Simulation summary

Q: What does PET-OMAD-S (machine-learned potential) give for Al7P6Sb in Cm?
A: The Debye temperature from elastic constants is 451.6 K.

Q: What does SevenNet-l3i5 (machine-learned potential) give for Fe2 K6 O5 in Cm (-0.8% uniaxial strain along [001])?
A: The strain energy is 0.119 meV atom⁻¹ and the σ_uniaxial (tensile > 0) is -0.225 GPa.